{"compound": "indium mononitride (InN)", "space_group": "P63mc, no. 186", "system": "He occupying an interstitial site at the IDB* polarity inversion boundary parallel to (10-10), q = 0", "method": "r2SCAN", "QTAIM charge of He at the energetically most favorable site in the fault [e]": -0.07, "dNN(He), lowest-energy fault site [Å]": 2.388, "Bader charge of He far from the fault [e]": -0.07, "nearest-neighbor distance of He far from the fault [Å]": 2.354, "V_rel (far from the fault) [Å3]": 3.0}
{"compound": "bond-switching model of amorphous SiO2 at normal density", "system": "one He atom, static, min.-energy site, 1 cell, d(center–nearest atom) = 2.93 Å in pristine glass, min. contact d(He···O) = 2.94 Å", "method": "r2SCAN+rVV10", "remark": "the glass is a bond-switching model", "He Bader charge [e]": -0.01, "largest shift in position of a host atom [Å]": 0.01, "E_strain (glass) [eV]": 0.00}
{"compound": "organosilicate glass (SiCOH) with two methyl groups to three Si (modelled as Si27C18O45H54)", "system": "one He atom, at one cell's lowest site, centred 2.83 Å from the nearest atom of the undisturbed glass, closest contact He to H 2.83 Å, at rest", "method": "r2SCAN+rVV10", "remark": "the glass is a bond-switching model", "He Bader charge [e]": -0.01, "largest shift in position of a host atom [Å]": 0.03, "E_strain (glass) [eV]": 0.00}
{"compound": "Ga2O3 in non-crystalline form", "system": "one He atom, TS geometry at one supercell's bottleneck, ringed by 5 Ga and 5 O atoms and centred 1.7 Å from the nearest atom of the empty host, with a closest He–O contact of 1.98 Å", "method": "r2SCAN+rVV10", "remark": "a learned potential made the glass", "He Bader charge [e]": -0.04, "largest shift in position of a host atom [Å]": 0.29, "E_strain (glass) [eV]": 0.32}